First-principles data

Within r2SCAN+U, triclinic CrV$_{3}$Sb$_{2}$P$_{6}$O$_{24}$ [P1, No. 1] is found to have a d ln M/d ln V of 0.02 and a modulus of hydrostatic compression of 79.2 GPa.

Within r2SCAN, Zr6AgIn [Pm-3] is found to have an optical absorption per unit volume of a small spherical particle in water between 400 and 700 nm of 17 μm²/μm³ and an optical absorption per unit volume of a small spherical particle in water between 700 and 1350 nm of 3.2 μm²/μm³.

rhombohedral Zr$_{3}$Hf$_{2}$P$_{2}$Te$_{4}$ [R$\bar{3}$m, No. 166] was studied in r2SCAN+rVV10, where its modulus of rigidity equals 36.5 GPa, its Young's modulus E equals 91.7 GPa, its ν equals 0.25, its crystal density equals 7.79 g/cm³, its modulus of hydrostatic compression equals 60.0 GPa and its elastic anisotropy index Aᵁ equals 0.63.

triclinic PbV$_{2}$P$_{4}$O$_{14}$ [P$\bar{1}$, No. 2] was studied in HSE06, where its magnitude of the largest V magnetic moment within atomic spheres equals 1.54 μB.

Within r2SCAN, cubic WTi$_{7}$N$_{8}$ [Fm$\bar{3}$m, No. 225] is found to have a titanium 3d occupation number per atom of 2.5, a centroid of the occupied Ti 3d PDOS (E$_{F}$ = 0) of -4.14 eV, a tungsten 5d occupation number per atom of 4.2, a centroid of the occupied W 5d PDOS (E$_{F}$ = 0) of -4.47 eV, a nitrogen 2p occupation number per atom of 4.2 and a centroid of the occupied N 2p PDOS (E$_{F}$ = 0) of -5.84 eV.

Within r2SCAN, monoclinic AlInAuCa [C2/m, No. 12] is found to have an electric field gradient V$_{zz}$ at Ca of 2.27 ×10²¹ V/m², an EFG asymmetry (Ca) of 0.83, a Ca quadrupolar coupling constant C$_{Q}$ (absolute value) of 2.23 MHz, a highest pure quadrupole resonance frequency of calcium of 0.444 MHz, an electric field gradient V$_{zz}$ at In of -6.20 ×10²¹ V/m² and an EFG asymmetry (In) of 0.76.

cubic SnRhNiHf [F$\bar{4}$3m, No. 216] was studied in r2SCAN, where its 11 component of the elastic stiffness tensor in Voigt notation equals 202 GPa, its 12 component of the elastic stiffness tensor in Voigt notation equals 169 GPa and its 44 component of the elastic stiffness tensor in Voigt notation equals 64.4 GPa.

Within r2SCAN+U, monoclinic Np$_{3}$Hg$_{2}$KCl$_{12}$ [C2/m, No. 12] is found to have an absolute difference between majority- and minority-spin VBM energies of 0.20 eV and a conduction band edge splitting ΔE$_{c}$ between spin channels of 0.94 eV.

monoclinic Pd$_{3}$Hf$_{2}$ [C2/m, No. 12] was studied in r2SCAN, where its heat of formation equals -0.69 eV/atom.

monoclinic InRb$_{6}$P$_{3}$S$_{14}$ [C2/c, No. 15] was studied in r2SCAN+rVV10, where its d$_{NN}$(P–S) equals 2.00 Å, its nearest-neighbour spacing d(S–S) equals 2.06 Å, its d$_{NN}$(In–S) equals 2.59 Å and its d$_{NN}$(Rb–S) equals 3.18 Å.

Within r2SCAN, tetragonal Ga$_{4}$InCu$_{3}$Ca$_{2}$ [P$\bar{4}$m2, No. 115] is found to have a D(E$_{F}$) of 0.38 per eV per atom.

tetragonal RhTa$_{2}$Zr$_{2}$ [I4/mmm, No. 139] was studied in r2SCAN, where its avg. Bader vol. (Zr) equals 14.9 Å^3, its avg. Bader vol. (Ta) equals 20.3 Å^3 and its avg. Bader vol. (Rh) equals 22.9 Å^3.